DFT results

r2SCAN meta-GGA run on Ta2IrAl3 in R-3m finished: bulk modulus = 204 GPa